DFT results

The 21 Ga atoms in amorphous In-Ga-Zn oxide (In:Ga:Zn = 1:3:6) (defect-free, quenched sample 7) was studied in HSE06 on r2SCAN geometries (remark: such values missed their lab check; a learned potential made the glass), where its mean absolute ⁷¹Ga NQCC (C_Q) over all Ga nuclei equals 14.8 MHz and its average absolute nuclear quadrupole coupling constant (C_Q) of ⁷¹Ga for the 20 sites with 4-fold oxygen coordination equals 15.2 MHz. Within r2SCAN, the 14 Ga atoms in amorphous In-Ga-Zn-O (In:Ga:Zn = 3:1:1) (defect-free, quenched sample 5) (remark: such values missed their lab check; a learned potential made the glass) is found to have a mean absolute ⁷¹Ga NQCC (C_Q) over all Ga nuclei of 16.3 MHz, an average absolute nuclear quadrupole coupling constant (C_Q) of ⁷¹Ga for the 9 sites with 4-fold oxygen coordination of 18.8 MHz and an average absolute nuclear quadrupole coupling constant (C_Q) of ⁷¹Ga for the 4 sites with 5-fold oxygen coordination of 12.8 MHz. Within r2SCAN, the 12 Ga atoms in amorphous In-Ga-Zn-O (In:Ga:Zn = 4:1:1) (defect-free, quenched sample 7) (remark: such values missed their lab check; a learned potential made the glass) is found to have a mean absolute ⁷¹Ga NQCC (C_Q) over all Ga nuclei of 15.7 MHz, an average absolute nuclear quadrupole coupling constant (C_Q) of ⁷¹Ga for the 9 sites with 4-fold oxygen coordination of 15.3 MHz and an average absolute nuclear quadrupole coupling constant (C_Q) of ⁷¹Ga for the 3 sites with 5-fold oxygen coordination of 16.9 MHz. The 12 Ga atoms in amorphous In-Ga-Zn-O (In:Ga:Zn = 1:1:4) (defect-free, quenched sample 6) was studied in r2SCAN (remark: such values missed their lab check; a learned potential made the glass), where its mean absolute ⁷¹Ga NQCC (C_Q) over all Ga nuclei equals 14.4 MHz, its average absolute nuclear quadrupole coupling constant (C_Q) of ⁷¹Ga for the 9 sites with 4-fold oxygen coordination equals 14.7 MHz and its average absolute nuclear quadrupole coupling constant (C_Q) of ⁷¹Ga for the 3 sites with 5-fold oxygen coordination equals 13.8 MHz. The 48 Ga atoms in amorphous Ga-Zn oxide (Ga:Zn = 2:1) (defect-free, quenched sample 3) was studied in HSE06 on r2SCAN geometries (remark: such values missed their lab check; a learned potential made the glass), where its mean absolute ⁷¹Ga NQCC (C_Q) over all Ga nuclei equals 15.6 MHz, its average absolute nuclear quadrupole coupling constant (C_Q) of ⁷¹Ga for the 37 sites with 4-fold oxygen coordination equals 15.5 MHz and its average absolute nuclear quadrupole coupling constant (C_Q) of ⁷¹Ga for the 11 sites with 5-fold oxygen coordination equals 15.6 MHz. Within HSE06 on r2SCAN geometries, the 18 Ga atoms in amorphous In-Ga-Zn-O (In:Ga:Zn = 1:1:2) (defect-free, quenched sample 8) (remark: such values missed their lab check; a learned potential made the glass) is found to have a mean absolute ⁷¹Ga NQCC (C_Q) over all Ga nuclei of 14.3 MHz and an average absolute nuclear quadrupole coupling constant (C_Q) of ⁷¹Ga for the 16 sites with 4-fold oxygen coordination of 14.7 MHz.